rhombohedral GaCu<sub>2</sub>Ca [R-3m, no. 166]; r2SCAN meta-GGA; volume: 19 Å³/atom
orthorhombic AgTlS [Pnma, no. 62]; optB86b-vdW; volume: 22 Å³/atom
monoclinic KNbCl<sub>6</sub> (potassium hexachloroniobate(V)) [Cc, no. 9]; r2SCAN+rVV10; volume: 29 Å³/atom
Pd2InTe4 [C2/m]; r2SCAN+rVV10; magnetic moment: 0.0 μB/atom
trigonal AgBiS<sub>2</sub> (silver bismuth disulfide) [P-3m1, no. 164]; HSE06 hybrid DFT; calculated least direct gap: 1.83 eV
FeCrVO7 [R3]; PBE+U; formation energy: -1.9 eV/atom
orthorhombic VLiK<sub>2</sub>P<sub>2</sub> [Ibam, no. 72]; r2SCAN+rVV10; largest atomic moment: 1.39 μB; magnetisation: 0.00 T; lead of parallel spins over the best other order: -25 meV per magnetic atom
cubic KF (potassium fluoride) [F-43m, no. 216]; r2SCANh; magnetic moment: 0.0 μB/atom
tetragonal NeVOF<sub>2</sub> [P4mm, no. 99]; r2SCAN meta-GGA; largest atomic moment: 0.72 μB; magnetisation: 0.00 T; lead of parallel spins over the best other order: -27 meV per magnetic atom
tetragonal BaK<sub>2</sub>GeSe<sub>4</sub> [I-42m, no. 121]; HSEsol; calculated band gap: 2.7 eV
orthorhombic CoWB<sub>2</sub> [Pnma, no. 62]; r2SCAN meta-GGA; density: 12.20 g/cm³; energy above competing phases: 73 meV/atom; cohesive energy: 6.56 eV/atom; states at Fermi level: 0.49 per eV per atom
tetragonal OsWTa [P4mm, no. 99]; r2SCAN meta-GGA; shear modulus: 102 GPa; Young's modulus: 274 GPa